Calculated properties

With DFT-r2SCAN, we obtain for LiTi6N7 [R-3] a bulk modulus of 267 GPa. With DFT-r2SCAN, we obtain for Cu3NiPd2O6 [I4122] a bulk modulus of 178 GPa. Calculations on Al4Ir3Os [Im-3m, No. 229] with DFT-r2SCAN yield a bulk modulus of 255 GPa. Calculations on PdCdAs [I4/mmm] with DFT-r2SCAN yield a bulk modulus of 95 GPa. With DFT-r2SCAN, we obtain for Ca4N5Sc3 [Immm, No. 71] a bulk modulus of 73 GPa. With r2SCAN+rVV10, we obtain for GaGe3Os4 [R3, No. 146] a bulk modulus of 222 GPa. With DFT-PBEsol, we obtain for B4Be5V2 [Fmmm, No. 69] a bulk modulus of 177 GPa. Calculations on MoTcV2 [Fm-3m, No. 225] with DFT-r2SCAN yield a bulk modulus of 256 GPa.